Relaxed structures from a DFT study of Al(CH3)3 adsorbed on Al/Ir-terminated IrAl(110) precovered with 7.8 Cl per nm²

They can include metastable forms and reference structures, such as a clean host or a free molecule. Learned potentials proposed many of the starting structures, and made any amorphous part.

A slab (Al33C3Cl8H9Ir32), relaxed in rev-vdW-DF2 with the first 32 atoms held:
85
Lattice="10.4141 0 0 -3.4714 9.8185 0 0 0 25" pbc="T T F"
Ir 0.868 1.227 6
Al 3.471 1.227 6
Ir 6.075 1.227 6
Al 8.678 1.227 6
Al 0 3.682 6
Ir 2.603 3.682 6
Al 5.207 3.682 6
Ir 7.81 3.682 6
Ir -0.868 6.136 6
Al 1.736 6.136 6
Ir 4.339 6.136 6
Al 6.943 6.136 6
Al -1.736 8.591 6
Ir 0.868 8.591 6
Al 3.471 8.591 6
Ir 6.075 8.591 6
Al 0 0 8.126
Ir 2.603 0 8.126
Al 5.207 0 8.126
Ir 7.81 0 8.126
Ir -0.868 2.455 8.126
Al 1.736 2.455 8.126
Ir 4.339 2.455 8.126
Al 6.943 2.455 8.126
Al -1.736 4.909 8.126
Ir 0.868 4.909 8.126
Al 3.471 4.909 8.126
Ir 6.075 4.909 8.126
Ir -2.603 7.364 8.126
Al 0 7.364 8.126
Ir 2.603 7.364 8.126
Al 5.207 7.364 8.126
Ir 0.855 1.236 10.229
Al 3.472 1.227 10.234
Ir 6.087 1.219 10.226
Al 8.68 1.226 10.24
Al 0.001 3.681 10.24
Ir 2.613 3.674 10.223
Al 5.205 3.683 10.238
Ir 7.799 3.69 10.223
Ir -0.855 6.128 10.226
Al 1.737 6.137 10.239
Ir 4.328 6.144 10.227
Al 6.941 6.137 10.237
Al -1.735 8.59 10.234
Ir 0.859 8.597 10.224
Al 3.471 8.59 10.239
Ir 6.085 8.584 10.224
Ir 7.713 0.065 12.231
Ir -0.783 2.394 12.238
Ir 4.236 2.524 12.224
Ir 6.17 4.842 12.231
Ir 0.775 4.978 12.232
Ir 2.701 7.295 12.232
Ir 7.712 7.437 12.223
Ir -0.767 9.747 12.219
Al -0.002 0.004 12.638
Al 6.929 2.449 12.605
Al 1.73 2.455 12.639
Al -1.735 4.924 12.596
Al 5.208 7.365 12.647
Al 3.47 4.908 12.651
Al 0.002 7.366 12.659
Al 1.734 9.817 12.658
Cl 1.712 0.632 14.408
Cl 5.217 1.804 14.419
Cl 1.756 4.284 14.443
Cl 5.187 5.533 14.441
Cl -1.693 6.751 14.418
Cl 1.718 7.992 14.445
Cl 5.231 9.184 14.44
Cl 8.663 3.07 14.475
H 7.166 0.969 16.824
H 0.087 0.729 16.927
H 1.057 2.227 16.888
H -0.479 5.184 16.913
H 8.163 5.277 17.096
H 6.367 2.529 17.155
Al 8.958 2.8 17.263
C 0.196 1.734 17.366
C 7.218 1.887 17.432
C -1.344 4.761 17.449
H 0.47 1.584 18.425
H 7.059 1.579 18.48
H -1.218 5.029 18.513

A slab (Al33C3Cl8H9Ir32), relaxed in rev-vdW-DF2 with the first 32 atoms held:
85
Lattice="10.4141 0 0 -3.4714 9.8185 0 0 0 25" pbc="T T F"
Ir 0.868 1.227 6
Al 3.471 1.227 6
Ir 6.075 1.227 6
Al 8.678 1.227 6
Al 0 3.682 6
Ir 2.603 3.682 6
Al 5.207 3.682 6
Ir 7.81 3.682 6
Ir -0.868 6.136 6
Al 1.736 6.136 6
Ir 4.339 6.136 6
Al 6.943 6.136 6
Al -1.736 8.591 6
Ir 0.868 8.591 6
Al 3.471 8.591 6
Ir 6.075 8.591 6
Al 0 0 8.126
Ir 2.603 0 8.126
Al 5.207 0 8.126
Ir 7.81 0 8.126
Ir -0.868 2.455 8.126
Al 1.736 2.455 8.126
Ir 4.339 2.455 8.126
Al 6.943 2.455 8.126
Al -1.736 4.909 8.126
Ir 0.868 4.909 8.126
Al 3.471 4.909 8.126
Ir 6.075 4.909 8.126
Ir -2.603 7.364 8.126
Al 0 7.364 8.126
Ir 2.603 7.364 8.126
Al 5.207 7.364 8.126
Ir 0.857 1.224 10.189
Ir 6.098 1.211 10.231
Al 3.463 1.253 10.234
Ir 2.622 3.684 10.194
Al 5.223 3.67 10.239
Ir 7.834 3.665 10.217
Ir -0.861 6.135 10.233
Ir 4.34 6.139 10.227
Al 6.955 6.137 10.228
Al -1.75 8.603 10.23
Ir 0.866 8.588 10.243
Ir 6.046 8.6 10.215
Al 8.684 1.226 10.286
Al 0.025 3.663 10.263
Al 1.74 6.134 10.258
Al 3.46 8.579 10.277
Ir 2.497 0.123 12.193
Ir 4.278 2.515 12.239
Ir 6.249 4.809 12.199
Ir -2.511 7.333 12.215
Ir -0.714 2.358 12.28
Ir 1.018 4.799 12.251
Ir 2.619 7.314 12.307
Al 5.23 7.325 12.409
Al 1.756 9.805 12.435
Ir 4.347 9.791 12.358
Al -1.659 4.865 12.543
Al 3.541 4.899 12.518
Al 0.024 7.368 12.538
Al 6.938 9.765 12.609
Al 6.983 2.402 12.729
Al 1.78 2.461 13.119
Cl 5.227 5.58 14.302
Cl -0.164 5.676 14.314
Cl 0.169 9.193 14.253
Cl 8.614 3.02 14.434
Cl 5.331 2.175 14.457
Cl 7.324 8.291 14.465
C 4.4 9.696 14.535
H 4.742 8.677 14.778
H 6.852 0.136 14.879
Cl 2.52 7.111 14.914
H 8.58 0.585 14.982
Cl 1.768 2.463 15.286
Al 3.472 8.505 16.424
H 4.837 0.218 16.675
H 5.627 7.068 16.707
C 4.992 7.7 17.343
C 2.184 9.672 17.31
H 6.169 0.733 17.732
H 5.63 8.484 17.782
H 4.628 7.077 18.177
H 1.732 9.129 18.157

A slab (Al33C3Cl8H9Ir32), relaxed in rev-vdW-DF2 with the first 32 atoms held:
85
Lattice="10.4141 0 0 -3.4714 9.8185 0 0 0 25" pbc="T T F"
Ir 0.868 1.227 6
Al 3.471 1.227 6
Ir 6.075 1.227 6
Al 8.678 1.227 6
Al 0 3.682 6
Ir 2.603 3.682 6
Al 5.207 3.682 6
Ir 7.81 3.682 6
Ir -0.868 6.136 6
Al 1.736 6.136 6
Ir 4.339 6.136 6
Al 6.943 6.136 6
Al -1.736 8.591 6
Ir 0.868 8.591 6
Al 3.471 8.591 6
Ir 6.075 8.591 6
Al 0 0 8.126
Ir 2.603 0 8.126
Al 5.207 0 8.126
Ir 7.81 0 8.126
Ir -0.868 2.455 8.126
Al 1.736 2.455 8.126
Ir 4.339 2.455 8.126
Al 6.943 2.455 8.126
Al -1.736 4.909 8.126
Ir 0.868 4.909 8.126
Al 3.471 4.909 8.126
Ir 6.075 4.909 8.126
Ir -2.603 7.364 8.126
Al 0 7.364 8.126
Ir 2.603 7.364 8.126
Al 5.207 7.364 8.126
Ir 0.856 1.235 10.224
Al 3.47 1.229 10.238
Ir 6.085 1.219 10.225
Al 8.678 1.228 10.237
Al 0 3.681 10.239
Ir 2.614 3.674 10.228
Al 5.207 3.681 10.236
Ir 7.802 3.689 10.224
Ir -0.858 6.128 10.222
Al 1.737 6.135 10.235
Ir 4.329 6.144 10.227
Al 6.944 6.136 10.238
Al -1.739 8.593 10.24
Ir 0.854 8.602 10.223
Al 3.471 8.592 10.235
Ir 6.087 8.583 10.228
Ir 7.712 0.069 12.225
Ir -0.769 2.383 12.228
Ir 4.245 2.522 12.229
Ir 6.178 4.833 12.224
Ir 0.769 4.977 12.23
Ir 2.699 7.299 12.223
Ir 7.722 7.421 12.237
Ir -0.772 9.756 12.232
Al 3.472 4.911 12.635
Al 0.013 7.37 12.565
Al 5.209 7.362 12.627
Al 6.944 9.813 12.64
Al 5.209 0.004 12.659
Al 1.737 2.455 12.659
Al 6.945 2.452 12.657
Al 8.679 4.899 12.655
Cl 1.723 0.641 14.436
Cl 5.239 1.844 14.443
Cl 8.67 3.069 14.442
Cl 1.76 4.266 14.429
Cl 5.151 5.55 14.41
Cl 1.708 8.023 14.423
Cl 5.248 9.188 14.425
Cl -1.774 6.691 14.475
H 7.069 4.304 16.663
H -0.011 5.041 16.873
H 6.858 8.633 16.918
H 0.462 6.756 16.967
H -1.861 9.099 17.207
Al -2.117 6.508 17.303
C 6.946 5.079 17.437
H 5.91 5.445 17.384
C -0.213 5.994 17.387
C -2.653 8.393 17.502
H 7.059 4.564 18.408
H 0.082 5.852 18.442
H -2.9 8.608 18.557

A slab (Al33C3Cl8H9Ir32), relaxed in rev-vdW-DF2 with the first 32 atoms held:
85
Lattice="10.4141 0 0 -3.4714 9.8185 0 0 0 25" pbc="T T F"
Ir 0.868 1.227 6
Al 3.471 1.227 6
Ir 6.075 1.227 6
Al 8.678 1.227 6
Al 0 3.682 6
Ir 2.603 3.682 6
Al 5.207 3.682 6
Ir 7.81 3.682 6
Ir -0.868 6.136 6
Al 1.736 6.136 6
Ir 4.339 6.136 6
Al 6.943 6.136 6
Al -1.736 8.591 6
Ir 0.868 8.591 6
Al 3.471 8.591 6
Ir 6.075 8.591 6
Al 0 0 8.126
Ir 2.603 0 8.126
Al 5.207 0 8.126
Ir 7.81 0 8.126
Ir -0.868 2.455 8.126
Al 1.736 2.455 8.126
Ir 4.339 2.455 8.126
Al 6.943 2.455 8.126
Al -1.736 4.909 8.126
Ir 0.868 4.909 8.126
Al 3.471 4.909 8.126
Ir 6.075 4.909 8.126
Ir -2.603 7.364 8.126
Al 0 7.364 8.126
Ir 2.603 7.364 8.126
Al 5.207 7.364 8.126
Ir 0.891 1.215 10.237
Ir 6.074 1.221 10.223
Al 8.667 1.208 10.229
Al -0.018 3.682 10.223
Ir 2.59 3.686 10.216
Al 5.212 3.687 10.245
Ir 7.807 3.689 10.211
Al 1.735 6.124 10.236
Ir 4.354 6.123 10.194
Ir -0.898 6.159 10.227
Ir 0.876 8.587 10.24
Al 3.5 8.565 10.244
Ir 6.106 8.584 10.204
Al 3.478 1.228 10.252
Al 6.934 6.156 10.287
Al -1.725 8.603 10.295
Ir 4.471 2.4 12.234
Ir 9.404 2.494 12.181
Ir 0.909 4.813 12.212
Ir 2.735 7.232 12.214
Ir 4.455 9.698 12.223
Ir 2.66 0.036 12.325
Ir 6.001 4.973 12.263
Ir -2.581 7.379 12.392
Al 0.023 7.353 12.432
Al 1.738 2.439 12.466
Al -3.438 9.81 12.489
Al 1.81 9.791 12.488
Al 3.471 4.859 12.587
Al 8.666 4.917 12.606
Al 6.956 2.458 12.773
Al 5.223 7.339 13.059
Cl -0.058 1.615 14.315
Cl 1.516 7.793 14.275
Cl 6.929 0.666 14.402
Cl 3.5 3.369 14.404
Cl -0.209 5.012 14.435
Cl 6.802 4.128 14.495
C -2.389 7.389 14.558
H -1.312 7.404 14.789
Cl 2.854 0.261 14.889
H 7.455 8.282 14.881
H 7.572 6.514 15.035
Cl 4.897 7.294 15.225
Al -1.648 8.736 16.416
H 6.346 9.678 16.611
H 0.368 7.111 16.751
C -3.174 9.625 17.248
C -0.395 7.591 17.378
H 0.562 0.836 17.538
H -0.95 6.796 17.902
H 0.128 8.18 18.149
H 6.96 9.082 18.165

A slab (Al33C3Cl8H9Ir32), relaxed in rev-vdW-DF2 with the first 32 atoms held:
85
Lattice="10.4141 0 0 -3.4714 9.8185 0 0 0 25" pbc="T T F"
Ir 0.868 1.227 6
Al 3.471 1.227 6
Ir 6.075 1.227 6
Al 8.678 1.227 6
Al 0 3.682 6
Ir 2.603 3.682 6
Al 5.207 3.682 6
Ir 7.81 3.682 6
Ir -0.868 6.136 6
Al 1.736 6.136 6
Ir 4.339 6.136 6
Al 6.943 6.136 6
Al -1.736 8.591 6
Ir 0.868 8.591 6
Al 3.471 8.591 6
Ir 6.075 8.591 6
Al 0 0 8.126
Ir 2.603 0 8.126
Al 5.207 0 8.126
Ir 7.81 0 8.126
Ir -0.868 2.455 8.126
Al 1.736 2.455 8.126
Ir 4.339 2.455 8.126
Al 6.943 2.455 8.126
Al -1.736 4.909 8.126
Ir 0.868 4.909 8.126
Al 3.471 4.909 8.126
Ir 6.075 4.909 8.126
Ir -2.603 7.364 8.126
Al 0 7.364 8.126
Ir 2.603 7.364 8.126
Al 5.207 7.364 8.126
Ir 0.857 1.234 10.223
Al 3.471 1.228 10.239
Ir 6.084 1.221 10.224
Al 8.678 1.228 10.234
Al 0.002 3.681 10.238
Ir 2.614 3.674 10.227
Al 5.206 3.681 10.238
Ir 7.799 3.69 10.226
Ir -0.857 6.128 10.223
Al 1.737 6.135 10.237
Ir 4.329 6.144 10.224
Al 6.942 6.137 10.239
Al -1.738 8.592 10.24
Ir 0.855 8.6 10.225
Al 3.47 8.591 10.234
Ir 6.087 8.582 10.229
Ir 7.709 0.071 12.22
Ir -0.767 2.38 12.224
Ir 4.242 2.523 12.232
Ir 6.17 4.839 12.23
Ir 0.772 4.976 12.231
Ir 2.705 7.296 12.223
Ir 7.724 7.423 12.238
Ir -0.773 9.754 12.233
Al 3.472 4.911 12.645
Al 8.678 4.895 12.614
Al 0.014 7.369 12.588
Al 5.211 7.364 12.636
Al -3.47 9.813 12.641
Al 5.208 0.003 12.659
Al 1.735 2.453 12.653
Al 6.942 2.453 12.657
Cl 1.719 0.626 14.445
Cl 5.228 1.832 14.445
Cl 8.644 3.064 14.42
Cl 1.749 4.278 14.441
Cl 5.175 5.54 14.437
Cl 1.719 8.02 14.418
Cl 5.233 9.19 14.409
Cl -1.737 6.721 14.474
H 7.101 4.593 16.772
H 5.869 7.712 16.94
H 7.019 9.076 16.869
H -0.12 8.494 16.969
H 0.486 6.818 17.058
H 8.809 4.288 17.188
Al -2.11 6.846 17.263
C 7.933 4.915 17.419
C 6.802 8.116 17.364
C -0.266 7.517 17.458
H 6.59 8.351 18.422
H 7.632 4.677 18.454
H -0.029 7.659 18.528

A slab (Al33C3Cl8H9Ir32), relaxed in rev-vdW-DF2 with the first 32 atoms held:
85
Lattice="10.4141 0 0 -3.4714 9.8185 0 0 0 25" pbc="T T F"
Ir 0.868 1.227 6
Al 3.471 1.227 6
Ir 6.075 1.227 6
Al 8.678 1.227 6
Al 0 3.682 6
Ir 2.603 3.682 6
Al 5.207 3.682 6
Ir 7.81 3.682 6
Ir -0.868 6.136 6
Al 1.736 6.136 6
Ir 4.339 6.136 6
Al 6.943 6.136 6
Al -1.736 8.591 6
Ir 0.868 8.591 6
Al 3.471 8.591 6
Ir 6.075 8.591 6
Al 0 0 8.126
Ir 2.603 0 8.126
Al 5.207 0 8.126
Ir 7.81 0 8.126
Ir -0.868 2.455 8.126
Al 1.736 2.455 8.126
Ir 4.339 2.455 8.126
Al 6.943 2.455 8.126
Al -1.736 4.909 8.126
Ir 0.868 4.909 8.126
Al 3.471 4.909 8.126
Ir 6.075 4.909 8.126
Ir -2.603 7.364 8.126
Al 0 7.364 8.126
Ir 2.603 7.364 8.126
Al 5.207 7.364 8.126
Ir 0.897 1.218 10.215
Ir 6.077 1.23 10.243
Al 8.693 1.215 10.23
Al -0.012 3.682 10.228
Ir 2.603 3.679 10.227
Ir 7.803 3.683 10.233
Al 1.72 6.148 10.239
Ir 4.321 6.134 10.194
Ir -0.891 6.154 10.217
Ir 0.845 8.607 10.231
Al 3.479 8.565 10.234
Ir 6.085 8.594 10.189
Al 3.483 1.24 10.277
Al 5.202 3.684 10.258
Al 6.917 6.156 10.263
Al -1.742 8.592 10.286
Ir 9.454 2.486 12.215
Ir 0.693 5.009 12.199
Ir 2.665 7.303 12.239
Ir 4.445 9.696 12.193
Ir 4.324 2.504 12.307
Ir 5.925 5.019 12.252
Ir 7.657 7.46 12.28
Ir 2.596 0.027 12.357
Al 5.186 0.013 12.435
Al 1.712 2.493 12.409
Al 6.918 2.451 12.538
Al 3.401 4.919 12.519
Al 8.601 4.954 12.543
Al 0.004 0.053 12.608
Al -0.04 7.417 12.729
Al 5.163 7.357 13.119
Cl 6.774 0.625 14.254
Cl 7.106 4.142 14.314
Cl 1.716 4.239 14.302
Cl -1.672 6.798 14.434
C 2.541 0.122 14.534
Cl -0.382 1.527 14.464
Cl 1.611 7.644 14.457
H 2.2 1.141 14.777
Cl 4.422 2.706 14.916
H 0.089 9.681 14.879
H -1.639 9.234 14.982
Cl 5.175 7.356 15.286
Al 3.468 1.312 16.425
H 1.303 2.733 16.696
H 2.112 9.613 16.684
C 4.748 0.136 17.31
C 1.949 2.122 17.341
H 0.763 9.06 17.698
H 1.322 1.342 17.802
H 5.176 0.662 18.18
H 2.314 2.768 18.157

A slab (Al32Cl8Ir32), relaxed in rev-vdW-DF2 with the first 32 atoms held:
72
Lattice="10.4141 0 0 -3.4714 9.8185 0 0 0 25" pbc="T T F"
Ir 0.868 1.227 6
Al 3.471 1.227 6
Ir 6.075 1.227 6
Al 8.678 1.227 6
Al 0 3.682 6
Ir 2.603 3.682 6
Al 5.207 3.682 6
Ir 7.81 3.682 6
Ir -0.868 6.136 6
Al 1.736 6.136 6
Ir 4.339 6.136 6
Al 6.943 6.136 6
Al -1.736 8.591 6
Ir 0.868 8.591 6
Al 3.471 8.591 6
Ir 6.075 8.591 6
Al 0 0 8.126
Ir 2.603 0 8.126
Al 5.207 0 8.126
Ir 7.81 0 8.126
Ir -0.868 2.455 8.126
Al 1.736 2.455 8.126
Ir 4.339 2.455 8.126
Al 6.943 2.455 8.126
Al -1.736 4.909 8.126
Ir 0.868 4.909 8.126
Al 3.471 4.909 8.126
Ir 6.075 4.909 8.126
Ir -2.603 7.364 8.126
Al 0 7.364 8.126
Ir 2.603 7.364 8.126
Al 5.207 7.364 8.126
Ir 0.878 1.227 10.233
Ir 6.072 1.223 10.23
Al 0.003 3.687 10.219
Ir 2.606 3.67 10.228
Ir 7.81 3.678 10.22
Ir -0.871 6.133 10.214
Al 1.757 6.134 10.242
Ir 4.352 6.125 10.197
Al -1.737 8.592 10.205
Ir 0.893 8.584 10.226
Ir 6.07 8.608 10.203
Al 3.481 1.226 10.271
Al 8.663 1.233 10.251
Al 5.21 3.677 10.258
Al 6.936 6.151 10.254
Al 3.496 8.58 10.261
Ir 9.482 2.549 12.2
Ir 0.984 4.824 12.202
Ir 6.001 4.991 12.242
Ir 2.771 7.26 12.246
Ir -2.503 7.351 12.221
Ir -0.831 9.709 12.226
Ir 4.492 2.381 12.281
Ir 4.467 9.743 12.26
Al 0.001 0.016 12.457
Al 1.802 2.391 12.537
Al 0.103 7.295 12.464
Al 1.77 9.788 12.527
Al 3.493 4.849 12.645
Al 8.659 4.917 12.626
Al 6.999 2.452 12.81
Al 5.27 7.362 13.021
Cl -0.17 5.525 14.349
Cl 1.693 8.189 14.326
Cl -2.177 8.893 14.293
Cl 0.285 2.14 14.358
Cl 6.975 4.301 14.447
Cl 7.294 0.857 14.495
Cl 3.653 3.308 14.47
Cl 5.28 7.351 15.187
